[HSE06 hybrid DFT] rutile MgF2, Bi_Mg: nearest-neighbor Bi-F distance (charge state +3) = 1.98 angstrom, Bi dopant offset from the lattice site at q = +3 = 0.00 angstrom, nearest-neighbor Bi-F distance (charge state +2) = 2.10 angstrom, Bi dopant offset from the lattice site at q = +2 = 0.03 angstrom, nearest-neighbor Bi-F distance (charge state +1) = 2.18 angstrom, Bi dopant offset from the lattice site at q = +1 = 0.16 angstrom